Computed values

HSE12 predicts that a neutral Au vacancy in Ba5RhAu2 (Pbam) (32-atom cell) has a density of states within about 0.4 eV of the Fermi level of 0.544 states/eV per atom. PBEsol gives a (001)-oriented slab of intermetallic Ag2In (~12 Å thick ({0001} of the parent hexagonal lattice)) a work function of 4.37 eV. r²SCAN+rVV10 predicts that nickel-site bismuth (Bi_Ni) in NiB2SiO6 (R-3, no. 148) (1-in-7 replacement) has a substitution energy of 3.31 eV. HLE17 predicts that the (001) surface of CsBH4 (F-43m) (10.8 Å film) has an ionization potential of 8.08 eV. r²SCAN+D3(BJ)-ATM predicts that a neutral indium-on-ruthenium antisite defect (In_Ru) (next to 4 In, 6 Ru and 4 Zr) in intermetallic Zr2Ru3In (P4/mmm, no. 123) (periodic cell with 24 atoms) has a density of states within about 0.4 eV of the Fermi level of 0.299 states/eV per atom. PBEsol gives Sn substituting for Ga in SrGaSiH (P3m1) (1 in 9) (remark: doubtful) a substitution energy of 1.15 eV. PBEsol gives pyrite PdN2 a lattice constant a of 4.848 Å, a density of 7.835 g/cm³, a mean distance to the nearest neighbour of 1.569 Å and a shortest distance between two atoms of 1.295 Å. PBEsol gives magnesium-site titanium (Ti_Mg) in spinel VMg2O4 (1-in-8 replacement) a density of states within about 0.4 eV of the Fermi level of 0.381 states/eV per atom, a spin polarisation near the Fermi level of 97.03 %, a net spin moment of the cell of 6 μB and a largest spin moment on one atom of 1.142 μB. HSE06 gives a neutral rubidium self-interstitial (Rb_i) in CaRb2Cl2I2 (I4/mmm, no. 139) (35-atom host supercell, chemical potentials taken from the elemental phases) (remark: doubtful: it includes the strain energy of another functional's geometry) a formation energy of 1.87 eV. r²SCAN+rVV10 gives chromium-site manganese (Mn_Cr) (site 1 of 2) in molybdenum chromium carbide MoCrC2 (P-3m1, no. 164) (1-in-8 replacement) a substitution energy of 0.21 eV. r²SCAN predicts that Sr4Pd4Au4As4Bi3Sb (I4mm, no. 107) has a density of states within about 0.4 eV of the Fermi level of 0.411 states/eV per atom and an energy of mixing from SrPdAuAsSb and SrPdAuAsBi in the P4/nmm structure of -2.733 meV/atom. HSE06 gives the (001) surface of Pb2RuBiO6 (P21/c) (8.3 Å film) (remark: not the ground state) a largest spin moment on one atom of 1.526 μB. PBEsol predicts that NaLiMgTe2 (Cm) has a volume of 27.5 Å³ per atom. r²SCAN gives aluminum-site lead (Pb_Al) in intermetallic Co2Cu2Al (R-3m, no. 166) (1-in-7 replacement) a spin polarisation near the Fermi level of -49.31 % and a largest spin moment on one atom of 1.648 μB. MS-PBEl predicts that titanium-site manganese (Mn_Ti) in titanium cobalt silicide TiCoSi (P-62m, no. 189) (doped with 16.7% manganese) has a density of states within about 0.4 eV of the Fermi level of 0.599 states/eV per atom, a spin polarisation near the Fermi level of 6.38 %, a net spin moment of the cell of 4.029 μB and a largest spin moment on one atom of 2.915 μB. HSE06 predicts that a (110) slab of intermetallic MoPtPdNi (P4mm, no. 99) (t_film = 3.8 Å) has a density of states within about 0.2 eV of the Fermi level of 0.700 states/eV per atom. PBEsol predicts that AgCuAlInTe4 (I-4) has an elastic Debye temperature of 195.8 K. LAK gives the hafnium iridium boride Hf2Ir6B (Fm-3m, no. 225) a density of states within about 0.4 eV of the Fermi level of 0.333 states/eV per atom. PBEsol gives Zn2Ca2SO3 (Pmm2, no. 25) a mean distance from S to its 6 nearest neighbours of 2.524 Å. r²SCAN+SOC gives a (110) slab of intermetallic Ba4Mg5La (P4/mmm, no. 123) (t_film = 11.8 Å) (remark: doubtful: it includes the strain energy of another functional's geometry) a surface energy of 0.48 J/m². PBEsol gives a (010) slab of intermetallic PtNi2Cu3 (Cm, no. 8) (t_film = 5.2 Å) a computed band gap of 0.00 eV. LDA gives a neutral selenium-site vacancy (v_Se) (next to 2 V) in cesium vanadium selenide CsVSe3 (C222_1, no. 20) (40-atom host supercell, chemical potentials taken from the elemental phases) (remark: doubtful: it includes the strain energy of another functional's geometry) a formation energy of 0.43 eV. HSE06 gives intermetallic TaFe (Pm-3m, no. 221) a computed band gap of 0.00 eV. HSE06 gives intermetallic MgIn4Ga4 (I4/mmm, no. 139) (remark: doubtful: it includes the strain energy of another functional's geometry) a formation energy of 0.03 eV per atom.